Calculated properties

## GeN4SiZn2 (Pc, no. 7), under biaxial strain of +2% in the (001) plane
PBEsol results
CBM effective mass: 0.24 m₀

## KLaO6Sn2 (P4/mmm, no. 123)
PBE results
CBM effective mass: 0.19 m₀

## CdK4P2 (R-3m, no. 166), uniaxial [11-20] strain of +1.6%
MS2 results
CBM effective mass: 0.29 m₀

## chalcopyrite CdGeP2 (I-42d)
r²SCAN+rVV10 results
CBM effective mass: 0.10 m₀